First-principles data

* monoclinic Co2La3Sn7 (P2/m), neutral V_Sn (site 1 of 4), cell size N_atoms = 24: hybrid DFT (HSE06) DOS within ~0.4 eV of EF 0.458 states/eV per atom
* cubic Ba2BiNiO6 (Fm-3m), Ge_Ni, 1 of 4 replaced: DFT (LDA) DOS within ~0.4 eV of EF 0.574 states/eV per atom
* monoclinic ordered Hf0.6Ti0.4S0.4Se1.6 (C2/m), two-dimensional structure, 1-layer-thick film: rev-vdW-DF2 calculated band gap Eg 0.16 eV
* tetragonal AgCCa2Ni (P4/mmm): DFT (PBEsol) DOS within ~0.4 eV of EF 0.388 states/eV per atom, modulus of rigidity (Hill average) 40.52 GPa, polycrystalline Young's modulus (Hill) 102.7 GPa, elastic stiffness c11 137.5 GPa, elastic stiffness c12 20.22 GPa, elastic stiffness c13 25.03 GPa
* thenardite-type Cd2O4Si, neutral Cd_Si, cell size N_atoms = 28: DFT (PBEsol) net spin magnetization integrated over the cell 2 μB, maximum site-projected spin moment 0.255 μB
* monoclinic LaNa2SbTe4 (P2/m), S_Te (next to 1 La, 3 Na and 2 Sb), 1 of 16 replaced: DFT (r2SCAN) lattice parameter a 7.830 angstrom, lattice constant b 4.507 angstrom, cell length c 7.875 angstrom, average nearest-neighbor distance at the 6-coordinate dopant site 2.999 angstrom, relative change in mean atomic volume -1.533 %
* hexagonal AlGaSc (P-6m2), Hf_Sc, 1 of 12 replaced: SOGGA (remark: doubtful) ΔE_sub 0.44 eV
* Sr3PbSb2O (I4mm): DFT (PBEsol) harmonic mean of the directional hole effective masses 0.204 m₀, energy of mixing ΔE_mix (reference states: Sr4Sb2O and Pb4Sb2O, both in space group I4mm) -64.09 meV/atom
* triclinic ordered ZnAs1.25P0.75 (P1): TASK strong-absorption onset (α = 10 μm⁻¹) 2.683 eV, reflectance R at λ = 589 nm 28.16 %, refractive index at 589 nm 3.261, 589 nm extinction coefficient 0.000, refractive index at 193 nm 2.324, 193 nm extinction coefficient 2.411
* tetragonal ordered AlP0.4Sb0.6 (I-4m2), (100) face, 4.2 Å thick: hybrid DFT (HSE06) calculated minimum vertical band gap 1.843 eV
* trigonal Hf3S10TaZr (P3m1), neutral V_S (site 5 of 10), 45 atoms per supercell, pure elements as reference: r2SCAN+D3(BJ) defect formation energy 3.99 eV
* hexagonal As2AuBa2Cu (P-6m2), (11-20) face, 8.8 Å thick: SG4 IP 3.17 eV
* tetragonal Co3Fe13 (P4/mmm): r2SCAN+rVV10 net spin moment 2.48 μB/atom
* orthorhombic C27La2Nb25 (Immm), dopants close together: DFT (PBEsol) (remark: doubtful) defect–defect interaction energy (negative if attractive) -0.843 eV
* InSnBi (I4mm), (100) surface, 9.0 Å film: DFT (PBEsol) work function φ 4.00 eV
* trigonal C2N4NbTi5 (P3m1), neutral V_C (site 2 of 2), 48 atoms per supercell, pure elements as reference: DFT (r2SCAN) defect formation energy 1.33 eV